In2PAs (space group Cm), neutral point defect As_P (site 1 of 2), vs. pure elements, 32 atoms/cell | HSE06 | formation energy: 0.0 eV
La2Cu6P3 (space group P31m), neutral point defect Vac_Cu (10-fold site), vs. pure elements, 33 atoms/cell | r2SCAN | formation energy: 0.5 eV
Ta2V3Sn (space group P63/mmc), neutral point defect Ta_Sn, vs. pure elements, 36 atoms/cell | r2SCAN | formation energy: -0.4 eV
CaRu2C2 (space group I4/mmm), neutral Ca-on-Ru antisite, 25-atom cell, from the pure elements | HSE06 (remark: doubtful: it includes the strain energy of another functional's geometry) | formation energy: 2.0 eV
titanium(IV) telluride (TiTe2) (space group P63mc), neutral point defect H_i, 24-atom supercell, Te-rich conditions | HSE06+D3(BJ) (remark: doubtful: it includes the strain energy of another functional's geometry) | formation energy: 0.8 eV
ZrRu2Sn (space group P4/mmm), neutral point defect Vac_Sn, vs. pure elements, 32 atoms/cell | r2SCAN+SOC (remark: doubtful) | formation energy: 3.9 eV
ScZnIn2 (space group Cmcm), neutral point defect H_i, vs. pure elements, 32 atoms/cell | r2SCAN+SOC (remark: doubtful: it includes the strain energy of another functional's geometry) | formation energy: 0.4 eV
Ba4Ag3Cu (space group Pmm2), neutral point defect Vac_Ba (next to 5 Ag and 2 Cu), vs. pure elements, 32 atoms/cell | HSE06 (remark: doubtful: it includes the strain energy of another functional's geometry) | formation energy: 1.5 eV